DFT results

We ran r²SCAN on interstitial N at the IrAl(110)/O-terminated α-quartz SiO2(0001) interface (one solute atom per 1.27 nm², matched at 10:6 surface cells, rotated by 0°, SiO2 strained by 1.4% and -0.6%) (remark: not checked against measurements; an idealized interface, with no sites tried inside the SiO2; the partner has distorted; the host has moments that may be an artifact) and found that its segregation energy from an interstitial site in bulk IrAl (negative if bound) (most stable site) is -3.55 eV.